crystal, space group, case, functional, Cl-N distance (in the most stable configuration found) [Å]
Cu (copper), "Fm-3m, #225", "Cl_Cu-N_i pair, periodic simulation cell of 108 sites", DFT (r2SCAN), 3.25